Simulation summary

crystal & system & theory & remark & q(E$_F$ = E$_{VBM}$), a-ZrO$_2$ [e] & stable defect charge for the Fermi level at the bottom of the conduction band of amorphous ZrO$_2$ [e] \\
\hline
O vacancy near the amorphous ZrO$_2$/amorphous SiO$_2$ interface & 3.0 Å into the amorphous ZrO2 from interface 2, at a site bonded to 4 Zr & TASK & one site in one model; shallow levels aren't counted; a lower structure may be missing & 2 & 0.00 \\
interstitial O near the a-ZrO$_2$/a-Al$_2$O$_3$ interface & 3.2 Å into the amorphous ZrO2 from interface 2, bonded to 2 O at charge +2, bonded to 3 Zr at charge -2 & HSE & one site in one model; shallow levels aren't counted; its depth differs with its charge & 2 & -2 \\